Calculated properties

crystal & symmetry & method & theoretical direct gap E_g,dir [eV] \\
\hline
monoclinic Cu2MgSiSSe3 & Cm, no. 8 & LDA & 0.894 \\